Si2N2O [Cmc2_1], (F_O–F_O) defect complex, charge 0, atom: F with 2 Si at 1.76 to 1.81 Å, part of the defect; PBEsol ΔSCF on r²SCAN geometries (remark: such values missed their lab check, which had only other elements); ΔEB(F 1s) relative to F_O (q = +1) -0.75 eV
SiO2 on (001)-oriented silicon, interface 1; HISS (remark: one small model of the interface; the same calculation in HSE06 missed its lab check); VBO, Si relative to a-SiO2, Ev(Si) − Ev(a-SiO2) 4.09 eV; conduction band minimum of amorphous SiO2 relative to the Si conduction band minimum 3.04 eV
amorphous indium gallium zinc oxide with an atomic ratio of In:Ga:Zn = 1:3:2, O atom (bonded to 2 In and 1 Ga; to 3 In and 1 Ga without the defect; 2.74 Å from the defect) at interstitial H (charge -1; as H on metal; nearest metals Zn at 1.9 Å, In at 1.9 Å, Ga at 2.6 Å, In at 2.8 Å and Zn at 2.8 Å); HSE06 on r²SCAN geometries (remark: such values missed their lab check; a learned potential made the glass; usually not the lowest form at this charge; includes a lasting rearrangement of the glass); ¹⁷O C_Q 4.19 MHz
polar o-ZrO2 with 3.12% of the cations replaced by Ba and 1.56% of the O sites left vacant as compensation, (111) film at 0% biaxial strain, one quasi-random Zr31BaO63 cell, single domain, axis 1 the long one and 3 along the polarization as counted from fluorite; LDA (remark: not checked against measurements); stress-form piezoelectric constant (e33) -1.86 C m⁻²; stress-form piezoelectric constant (e31) -1.17 C m⁻²; stress-form piezoelectric constant (e32) -1.92 C m⁻²; stress-form piezoelectric constant (e15) -0.17 C m⁻²; stress-form piezoelectric constant (e24) 0.69 C m⁻²
an intermediate of the gas-phase ligand exchange HfF4 + TiCl4 → HfClF3 + TiCl3F, singlet, with both the old and the new bonds; r²SCAN-D4//ωB97X-D3(BJ) (remark: not checked against measurements); 298 K enthalpy referenced to the isolated reactants -43.6 kJ mol⁻¹
gas-phase ligand exchange between SnCl4 and SiH2Cl2 to form SnHCl3 and SiHCl3; ωB97X-D3(BJ); ΔSr(T = 298 K, P = 1 bar) 7.5 J/(mol K); ΔZPVE from reactants to products -1.6 kJ mol⁻¹
lone Ru adatom on two epitaxial Ni monolayers strained to the in-plane lattice of the underlying Cu(100); transition-state theory on PBEsol (remark: not checked against measurements; the added element's arrangement is assumed); hopping rate per path in the easiest direction at 25 °C 0.00027 s⁻¹; hopping rate per path in the easiest direction at 100 °C 0.45 s⁻¹; hopping rate per path in the easiest direction at 250 °C 2100 s⁻¹; hopping rate per path in the easiest direction at 400 °C 230000 s⁻¹
amorphous indium gallium zinc oxide with an atomic ratio of In:Ga:Zn = 1:4:1, O atom (bonded to 1 In, 2 Ga and 1 Zn; 3.16 Å from the defect) at an O vacancy (charge +2; the missing O was bonded to 2 In and 1 Ga; nearest metals Ga at 2.2 Å, In at 2.5 Å, In at 2.6 Å, Ga at 3.1 Å and In at 3.4 Å); LAK on r²SCAN geometries (remark: such values missed their lab check; a learned potential made the glass; the sign means little, as η is near 1); ¹⁷O C_Q -2.44 MHz
the gas-phase oxidative addition Ru(chd)(CO)2 + SiH2Cl2 → Ru(SiH2Cl)(chd)Cl(CO)2, chd: 1,3-cyclohexadiene; transition-state theory with Eckart tunneling on ωB97M-V//ωB97X-D3(BJ) (remark: this method missed its lab check on rates; part of the path wasn't followed, so the barrier may be higher; overstated, as the saddle lies below the reactants; may be far slower at low pressure); log₁₀ of the second-order rate constant (cm³ molecule⁻¹ s⁻¹) in the infinite-pressure limit at 100 °C -14.0; log₁₀ of the second-order rate constant (cm³ molecule⁻¹ s⁻¹) in the infinite-pressure limit at 200 °C -14.5; log₁₀ of the second-order rate constant (cm³ molecule⁻¹ s⁻¹) in the infinite-pressure limit at 300 °C -14.7; log₁₀ of the second-order rate constant (cm³ molecule⁻¹ s⁻¹) in the infinite-pressure limit at 400 °C -14.9
dissociation of adsorbed CCN into C2* and N* on Si-terminated t-MoSi2(112) (tetragonal); rev-vdW-DF2 (remark: not checked against measurements; the surface itself rearranges); reaction energy E_rxn, non-interacting separate adsorbates 0.38 eV
amorphous Hf2Si2O5N2, reaction Hf-N + NH3 → Hf-NH2 + H-N of one molecule with one Hf-N bond, at one 2.06 Å bond picked for a low transition state, with the attacked Hf bonded to 3 O and 2 N, and the leaving N to 4 Hf at angles of 94°, 103° and 136° to the bond; r²SCAN+rVV10 (remark: a learned potential made the glass; other bonds change too; the attacked bond doesn't fully break); zero-point correction to ETS, with the free gas and the empty glass as reference -0.03 eV; zero-point energy correction to the reaction energy (relative to the free gas and the empty glass) 0.08 eV
Ni2Al3 [P-3m1], C trapped at a vacancy of Ni, C next to 4 Al; r²SCAN; closest C-Al contact 1.96 Å; distance from C to the nearest ideal Ni lattice site (vacant) 0.69 Å